SrPbBaBN3 (I4/mmm); MN15 (remark: doubtful: it includes the strain energy of another functional's geometry); energy of mixing from Sr2BaBN3 and Pb2BaBN3 in the P4/mmm structure: -34.77 meV/atom
SrPb3Ba2B2N6 (I4mm); DFT (r2SCAN) (remark: doubtful: the cell and its end members may not have kept one structure); energy of mixing from Sr2BaBN3 and Pb2BaBN3 in the P4/mmm structure: -37.73 meV/atom